| Formula | Symmetry | Method | Result |
|---|---|---|---|
| HfZrS3Se | P3m1 | PBE+D3(BJ) | lattice parameter a 3.644 Å; c lattice constant 23.28 Å |
| Sn2GeCSi4O16 | C2 | PBE | calculated density 3.244 g/cc; average nearest-neighbor distance 1.616 Å; lattice parameter a 16.00 Å; unit cell dimension b 6.989 Å; c lattice constant 7.037 Å; β (conventional cell) 116.1 deg |